1. Pt3In7 (Im-3m), r2SCAN structure: HSE06 + Boltzmann transport with a constant relaxation time (remark: the same calculation in r2SCAN missed its lab check on Hall coefficients for a constant mean free path; the mean Hall coefficient's sign depends on the scattering that is assumed) ordinary R_H at 295 K (low-field limit, negative if electron-like) -1.40 ×10⁻¹⁰ m³/C
2. amorphous SiO2 with 4.1 OH per nm², etch step (*O)3Si(OH) + COF2(g) → (*O)3SiF + COF(OH)(g) (COF2 replacing OH), at a site where one Si atom starts bonded to O at 1.59, O at 1.61, O at 1.64, O at 1.65 Å, 1.45 nm² cell: transition-state theory on ωB97M-V//r2SCAN+rVV10 with a CCSD(T) cluster correction (remark: r2SCAN+rVV10 missed its lab check on barriers; one patch of a glass that a learned potential made; one site of one small amorphous model; the surface is metastable, as it has a lower form) log10 r (r in s⁻¹ per free site) from the gas phase at 1 Torr, 25 °C -19.7, log10 r (r in s⁻¹ per free site) from the gas phase at 1 Torr, 250 °C -11.2, log10 r (r in s⁻¹ per free site) from the gas phase at 1 Torr, 600 °C -6.5, log10 of the surface reaction rate constant in s⁻¹ at 25 °C, from the adsorbed state -15.3, log10 of the surface reaction rate constant in s⁻¹ at 250 °C, from the adsorbed state -4.0, log10 of the surface reaction rate constant in s⁻¹ at 600 °C, from the adsorbed state 2.0
3. Yb-doped antipolar orthorhombic Pbca HfO2 with 12.5% Yb on the cation sites and 3.12% charge-compensating O vacancies on the O sites, 0 GPa, Hf28Yb4O62 quasirandom supercell, single configuration: HSE06 on r2SCAN+rVV10 geometries (remark: not checked against measurements) total energy difference with respect to the polar Pca2_1 polymorph -2.0 meV per formula unit
4. diffusion of subsurface H toward the Si-terminated PtSi(011) surface, axes b < a < c, 1.3 H atoms/nm², from its most stable site 2.37 to 4.73 Å deep to that up to 2.37 Å deep: RPBE on rescaled rev-vdW-DF2 geometries (remark: not checked against measurements; a lower route may have been missed) overall activation barrier E_a (not ZPE-corrected) 0.29 eV
5. gaseous Hf(OH)⁺, singlet, cation of: hydroxohafnium: ωB97M-V//ωB97X-D3(BJ) (remark: spin-contaminated) E(triplet) − E(singlet) 0.52 eV
6. change from [ZrBr(OH)3(H2O)2] (distorted octahedron, spin multiplicity 1) to [ZrBr(OH)3(H2O)] (trigonal bipyramid, spin multiplicity 1) in aqueous medium, stoichiometry completed with H₂O(l): LC-ωPBE-D3(BJ)/SMD//B3LYP-D4 with no outer waters (remark: not checked against measurements) standard-state Gibbs free energy change (25 °C) 25.0 kJ mol⁻¹
7. surface step NH3* + F* ⟶ NH2* + HF* on Al3Ta(110) terminated by Al: optB88-vdW//rev-vdW-DF2 (remark: not checked against measurements) ΔE_r (each adsorbed species calculated separately) 1.08 eV
8. beta-Si3N4 (P63/m), C on Si's site, neutral, 1e20 defects/cm³: HSE06 (partly with r2SCAN force constants) + T-matrix and Boltzmann transport (remark: the same calculation in r2SCAN missed its lab check; this method makes the pure crystal's conductivity far too high) lattice thermal conductivity perpendicular to the c axis at 300 K 114 W/(m K), phonon thermal conductivity parallel to the c-axis at T = 300 K 240 W/(m K)
9. single interstitial Al atom in a-Sc2O3, E_F = E_CBM − E_g/2: DD-PBE0 on r2SCAN geometries (remark: not checked against measurements; a learned potential made the glass) most stable charge state 3 e
10. substitutional F on the O site in amorphous In-Zn-O (In:Zn = 1:5), site: O, original bonds: Zn 1.95/1.96/1.96/2.01 Å, Fermi level: CBM, reference states: ½F2 and ½O2: HSE06 (remark: a learned potential made the glass; not checked against measurements; one site in one model) formation energy in charge state +1 -0.83 eV
11. amorphous Ga2O3, O atom (bonded to 3 Ga; 2.67 Å from the defect) at an O vacancy holding one H (charge -1; as H on metal; the missing O was bonded to 3 Ga; nearest metals Ga at 1.5 Å, Ga at 1.7 Å, Ga at 2.2 Å, Ga at 2.9 Å and Ga at 3.4 Å): LAK on r2SCAN geometries (remark: such values missed their lab check; a learned potential made the glass; metals trap two of the electrons, and in HSE06 such forms are almost never as stable as charge +1; includes a lasting rearrangement of the glass) ¹⁷O quadrupole coupling C_Q (eQV_zz/h) 6.80 MHz
12. nickel disilicide (Fm-3m), hafnium substitutional on nickel: r2SCAN (remark: not checked against measurements) lowest eigenvalue of the elastic dipole tensor (positive for lattice expansion) 22.5 eV, middle principal value of the elastic dipole tensor P_ij (positive = expands the crystal) 24.0 eV, maximum eigenvalue of the elastic dipole tensor P_ij (positive = expansive) 24.0 eV
13. sinoite (disilicon dinitride oxide), chromium substitutional on silicon, most stable geometry for each charge state: HSE06 (remark: the supercell may bias an open shell's anisotropy; not checked against measurements) formation energy shift per percent of tensile biaxial (001) strain, q = -1, at E_F = E_V -182 meV/%, dE_f/dε (uniaxial stress ∥ [100], tensile ε > 0, q = -1, E_F = E_VBM) -104 meV/%
14. GaN (wurtzite), Y content 8.33% of cation sites, (0001) film, +3% epitaxial strain, one Ga44Y4N48 SQS supercell: LDA (remark: not checked against measurements) thickness-mode electromechanical coupling coefficient kt² 7.4 %
15. missing oxygen atom in amorphous In-Ga oxide with an In-to-Ga atomic ratio of 2:1, 180-atom model no. 3: DD-PBE0 + transition-state theory with r2SCAN prefactors (remark: a learned potential made the glass; not checked against measurements) log₁₀ D_eff (cm² s⁻¹) at 200 °C, accounting for trapping in charge state 0, with the Fermi level at the conduction-band minimum -14.0, log₁₀ D_eff (cm² s⁻¹) at 300 °C, accounting for trapping in charge state 0, with the Fermi level at the conduction-band minimum -11.6, log₁₀ D_eff (cm² s⁻¹) at 400 °C, accounting for trapping in charge state 0, with the Fermi level at the conduction-band minimum -9.9
16. monoclinic zirconia (P21/c), tellurium substitutional on oxygen, O site in a shell of 3 Zr, mean radius 2.09 Å, charge states +1 and 0 with net moments of 1 μB and 0 μB respectively: DD-r2SCAN (remark: it has rearranged away from the named sites; one charge is never the lowest (negative U); such barriers missed their lab check, and real ones can be far lower) classical barrier to electron trapping by the defect in charge state +1, from configuration-coordinate curves 0.73 eV, Marcus barrier for conduction-band electron capture by the +1 charge state 0.88 eV
17. pristine Mo(110), reaction MoO2Cl2 → MoO2Cl2* (between the inhibitors) at a full inhibitor layer of butylamine (bound by BuNH2 → C4H10N* + ½ H2; 5.9 per nm²), less one molecule per cell,, surface cell area 1.54 nm²: r2SCAN+rVV10 (remark: not checked against measurements; the inhibitors move aside, over an unknown barrier) reaction energy to the adsorbed products, relative to the separated reactants -4.10 eV
18. GeSi3 (P-4m2), copper substitutional on silicon, ordered alloy, Wyckoff 2g, site coordination 2 Si + 2 Ge, d_avg = 2.38 Å: HSE06 (remark: this method missed its lab check on levels) ZPL of the conduction-band-to-defect transition (initial charge state 0) 0.46 eV, Franck–Condon shift for electron capture at charge 0 0.15 eV, mean phonon energy ħω for electron capture at q = 0 29 meV, lower bound on the Huang–Rhys factor S for electron capture in charge state 0 5.2, classical barrier height E_b for radiationless electron capture at defect charge 0 0.17 eV, luminescence peak if a centre of charge 0 captures an electron radiatively 0.31 eV
19. MoO2Cl2* on the Si-terminated hexagonal MoSi2(10-11) surface: RPBE//rev-vdW-DF2 (remark: the same calculation in rev-vdW-DF2 missed its lab check on binding energies) adsorption free energy in the harmonic approximation at 200 °C and 10 Pa -0.14 eV, adsorption free energy in the harmonic approximation at 300 °C and 10 Pa 0.15 eV, adsorption free energy in the harmonic approximation at 400 °C and 10 Pa 0.44 eV
20. tantalum phosphide (I41md), free-standing (100) slab, 0.5 nm thick,, d = 3 ML, current parallel to [010], T = 300 K: RPBE on rescaled r2SCAN geometries (remark: not checked against measurements) ballistic conductance per unit width 2.95 G₀/nm, G_ballistic/A 0.455 ×10¹⁵ S/m², ballistic conductance per unit area normalised by its bulk value 9.02, ratio of electrical conductivity to that of the bulk for a common constant relaxation time 4.18, percentage of ballistic conductance carried by majority-spin electrons 63 %
21. Nb5Si3B (P63/mcm), after r2SCAN structural relaxation: r2SCAN+SOC + Boltzmann transport with a constant mean free path (remark: the same calculation in r2SCAN missed its lab check; the mean Hall coefficient's sign depends on the scattering that is assumed) ordinary low-field Hall coefficient R_H for B ∥ a at 295 K (negative for electrons) -1.69 ×10⁻¹⁰ m³/C, normal Hall coefficient at 295 K in a weak magnetic field parallel to c (negative for n-type conduction) 4.46 ×10⁻¹⁰ m³/C, ordinary Hall effect (OHE) coefficient averaged over orientations at 295 K (weak field, negative for electrons) 0.363 ×10⁻¹⁰ m³/C
22. Al0.67Sc0.33N (wurtzite), In content 2.08% of cation sites, 0 GPa, Al31Sc16InN48 quasirandom supercell, single configuration: LDA c-axis longitudinal speed of sound under open-circuit conditions 8.40 km s⁻¹
23. indium antimonide, chromium at an interstitial site: DD-RSH-CAM (remark: a lower state may be missing; a further charge may be stable; this method missed its lab check) most positive thermodynamically stable charge state 1 e, minimum stable charge q_min 0.00 e
24. amorphous In-Zn-O with In:Zn = 1:1, O atom (bonded to 2 In and 2 Zn at 2.03 to 2.21 Å), quenched sample no. 1, free of defects: r2SCAN (remark: such values missed their lab check; a learned potential made the glass) ¹⁷O quadrupole coupling C_Q (eQV_zz/h) 2.28 MHz, EFG asymmetry parameter η 0.69
25. NH3* + Cl* -> NH2* + HCl* on Al/Rh-terminated RhAl (110): rev-vdW-DF2 (remark: this method missed its lab check; only an estimate, as no saddle converged) activation barrier with respect to the separately adsorbed reactants 1.50 eV
26. amorphous InGaZnO4, mean spectrum of 64 random O atoms, defect-free, 1 eV broadening, energy scale calibrated to ZnO's measured peak: r2SCAN with a full core hole (remark: such values missed their lab check; a learned potential made the glass) onset energy of the oxygen K-edge NEXAFS spectrum at the 0.25 Mb level 532.07 eV, centroid energy of the O K-edge absorption spectrum between 528 and 548 eV 538.56 eV, photon energy hν of the single maximum in the O K-edge photoabsorption cross-section 534.4 eV
27. the reaction NH3* → NH2* + H* on Al-terminated RuAl(100): optB88-vdW//rev-vdW-DF2 (remark: the same calculation in rev-vdW-DF2 missed its lab check) activation energy from the adsorbed reactant 1.03 eV, E_a,app (from the gas-phase reactant) 0.12 eV
28. non-crystalline In–Ga–Zn oxide with [In]:[Ga]:[Zn] = 3:2:1, H atom (of a hydroxyl; nearest O at 0.967 and 2.72 Å; its O has Ga at 1.91 Å (which has 5 O), In at 2.24 Å (6 O)) at an O vacancy holding two H (charge +2; as one H on metal and a hydroxyl; the missing O was bonded to 2 In and 1 Zn; nearest metals In at 1.9 Å, Zn at 2.3 Å, In at 2.6 Å, Ga at 2.9 Å and Ga at 3.3 Å): r2SCAN (remark: such values missed their lab check, which had only other elements; a learned potential made the glass) ²H quadrupole coupling constant C_Q 0.300 MHz, EFG asymmetry parameter η 0.06
29. cobalt (Fm-3m), free-standing (100) slab, 0.69 nm thick,, d = 4 ML, current parallel to [001], T = 300 K: r2SCAN on rescaled PBEsol geometries (remark: not checked against measurements; a lower magnetic state may have been missed) ballistic conductance per unit width 11.7 G₀/nm, G_ballistic/A 1.29 ×10¹⁵ S/m², ballistic conductance per unit area normalised by its bulk value 1.02, ratio of electrical conductivity to that of the bulk for a common constant relaxation time 0.987, percentage of ballistic conductance carried by majority-spin electrons 45 %
30. third transition state in the aqueous cleavage of the Ti-N bond of Ti(OH)3-NHTi(OH)3 (a cluster model of the oxidised surface of a nitride of Ti) by HO2⁻ (keeping its O-O bond), 3 further explicit waters, etchant at 1 mol/L, a path on which the metal first binds the new group; at this point: Ti-N breaks: ωB97M-V/SMD//B3LYP-D4 Wiberg bond order (WBO) of the titanium–nitrogen bond to the leaving group 0.07, intrinsic atomic orbital (IAO) charge on the Ti center 1.46 e, intrinsic atomic orbital (IAO) charge of the departing nitrogen -0.97 e
31. reaction 3 Mo(PF3)6(g) + SiH3N(CH3)2(g) → Mo3Si(s) + 18 PF3(g) + CH3NCH2(g) + 2 H2(g): RPBE//rev-vdW-DF2 (remark: this method missed its lab check, putting depositions too far uphill) electronic reaction energy ΔE_r 5.48 eV, free energy change of the reaction at 200 °C, 1 bar of each gas -9.06 eV, free energy change of the reaction at 300 °C, 1 bar of each gas -11.77 eV, free energy change of the reaction at 400 °C, 1 bar of each gas -14.43 eV
32. an O vacancy with added N near the interface of amorphous SiO2 on amorphous InGaZnO4, 0.3 Å into the amorphous SiO2 from interface 1: TASK (remark: one site in one model; a metastable level in HSE06; includes a wider rearrangement of the stack; the same calculation in HSE06 missed its lab check) E(+3/+2) − E_V, with E_V of amorphous InGaZnO4 1.36 eV, E(+2/+1) − E_V, with E_V of amorphous InGaZnO4 0.71 eV, E(+1/0) − E_V, with E_V of amorphous InGaZnO4 0.57 eV, E(0/-1) − E_V, with E_V of amorphous InGaZnO4 1.35 eV